Calculated properties

crystal & symmetry & theory & remark & energy of mixing from KNaSe and CsNaSe in the F-43m structure [meV/atom] \\
\hline
cubic CsK$_3$Na$_4$Se$_4$ & P-43m & r2SCAN meta-GGA & doubtful: the cell and its end members may not have kept one structure & 8.081 \\